Simulation summary

AlBN2 (No. 38), at 1.5 GPa
functional: LDA
hole effective mass mh* harmonically averaged over directions: 1.557 m₀

MgCd3S2Se2 (Amm2), +1.2% biaxial strain in the (010) plane
functional: PBEsol
hole effective mass mh* harmonically averaged over directions: 0.289 m₀
elastic strain energy: 1.738 meV/atom
average in-plane stress (tensile positive): 1.002 GPa

Zn2ScAl3O8 (zinc scandium aluminum oxide) (No. 8)
functional: PBEsol
remark: doubtful
hole effective mass mh* harmonically averaged over directions: 1.521 m₀

AlIn2GaN4 (aluminum indium gallium nitride) (No. 8)
functional: PBE
hole effective mass mh* harmonically averaged over directions: 0.282 m₀

BiNaP2Se6 (No. 4), +0.5% biaxial strain in the (001) plane
functional: PBE
hole effective mass mh* harmonically averaged over directions: 1.284 m₀
elastic strain energy: 0.105 meV/atom
average in-plane stress (tensile positive): 0.167 GPa

GaSc3O6 (gallium scandium oxide) (No. 146), -1% biaxial strain in the (0001) plane
functional: r2SCAN
remark: doubtful
hole effective mass mh* harmonically averaged over directions: 2.971 m₀

α-O8P2Sr3
functional: r2SCAN
hole effective mass mh* harmonically averaged over directions: 2.099 m₀

BiInGa2O6 (bismuth indium gallium oxide) (No. 148), R-3 order with 100% unlike pairs
functional: PBE+D3
hole effective mass mh* harmonically averaged over directions: 2.158 m₀
relative energy E_rel (reference: R3 ordering): 6.753 meV/atom

HfTi3O8 (hafnium titanium oxide) (No. 21), +0.75% uniaxial strain along [100]
functional: LDA
remark: doubtful
hole effective mass mh* harmonically averaged over directions: 2.215 m₀

Al3As4In4P3 (No. 160)
functional: r2SCAN
hole effective mass mh* harmonically averaged over directions: 0.227 m₀

Al2BN3 (No. 186)
functional: PBEsol
hole effective mass mh* harmonically averaged over directions: 0.790 m₀

otavite (cadmium carbonate) (No. 167), +4.5% biaxial strain in the (0001) plane
functional: rVV10
hole effective mass mh* harmonically averaged over directions: 1.748 m₀
elastic strain energy: 22.13 meV/atom
average in-plane stress (tensile positive): 6.878 GPa

Li5PS4Cl2 (Amm2), +0.75% uniaxial strain along [010]
functional: PBE
hole effective mass mh* harmonically averaged over directions: 1.577 m₀
elastic strain energy: 0.131 meV/atom
axial stress under uniaxial loading (tensile positive): 0.301 GPa

InCu7O4 (indium copper oxide) (No. 10)
functional: r2SCAN
remark: doubtful
hole effective mass mh* harmonically averaged over directions: 0.972 m₀

gold(I) iodide (No. 138)
functional: LDA (VWN)
hole effective mass mh* harmonically averaged over directions: 0.464 m₀

Hf3N8Si3 (No. 44)
functional: GLLB-SC
hole effective mass mh* harmonically averaged over directions: 2.063 m₀

NaZnVO4 (Cmcm)
functional: PBE
remark: doubtful
hole effective mass mh* harmonically averaged over directions: 1.984 m₀

InGaAl2O6 (indium gallium aluminum oxide) (No. 8), +1.5% shear strain between [001] and [010]
functional: r2SCAN
remark: doubtful
hole effective mass mh* harmonically averaged over directions: 4.073 m₀

MgZnO2 (magnesium zinc oxide) (No. 123), +2% uniaxial strain along [100]
functional: LDA (VWN)
remark: doubtful
hole effective mass mh* harmonically averaged over directions: 0.731 m₀

CaPbTe2 (calcium lead telluride) (No. 123)
functional: LDA
hole effective mass mh* harmonically averaged over directions: 0.103 m₀

zinc-blende CdTe (F-43m), +1.2% uniaxial strain along [110]
functional: PBE
hole effective mass mh* harmonically averaged over directions: 0.146 m₀
elastic strain energy: 0.544 meV/atom
axial stress under uniaxial loading (tensile positive): 0.454 GPa
experiment: unstrained CdTe (zincblende, F-43m): hole mass = 0.63 m_e (300 K)

Al2AsB2N3 (No. 25)
functional: LDA
hole effective mass mh* harmonically averaged over directions: 0.654 m₀

SiGe3S8 (C2)
functional: PBEsol
hole effective mass mh* harmonically averaged over directions: 0.722 m₀

MoSe3TeW (No. 156), -0.75% uniaxial strain along [11-20]
functional: rev-vdW-DF2
hole effective mass mh* harmonically averaged over directions: 1.211 m₀
elastic strain energy: 0.685 meV/atom
axial stress under uniaxial loading (tensile positive): -1.265 GPa